Calculations on Ba8Ag2AuN in P2/m with DFT (r2SCAN) yield a V$_{zz}$ at the Ag nucleus of 0.89 ×10²¹ V/m², an Ag quadrupolar asymmetry parameter η$_{Q}$ of 0.67, a V$_{zz}$ at the Au nucleus of 8.51 ×10²¹ V/m², an Au quadrupolar asymmetry parameter η$_{Q}$ of 0.50, an Au quadrupolar coupling magnitude of 113 MHz and a maximum gold nuclear quadrupole resonance (NQR) frequency of 58.6 MHz.

Calculations on BaIrCu2 in R3m with DFT (r2SCAN) yield a V$_{zz}$ at the Ir nucleus of 25.5 ×10²¹ V/m² and an Ir quadrupolar asymmetry parameter η$_{Q}$ of 0.00.

With r2SCAN+rVV10 and r2SCAN, we obtain for cesium zirconium selenide (Cs$_{2}$ZrSe$_{3}$) in Cmcm, No. 63 an electron effective mass including polaronic renormalisation of 1.7 m_e and a m* (hole polaron) of 1.7 m_e.

With r2SCAN + SOC, we obtain for positive charge carriers (holes) in silver zinc indium fluoride (AgZnInF$_{6}$) in P$\bar{3}$1c, No. 163 (remark: The holes are so heavy that they may hop rather than move in bands, which the calculation assumes) a max. power factor/τ (T = 300 K) of 16 ×10¹⁰ W/(m K² s).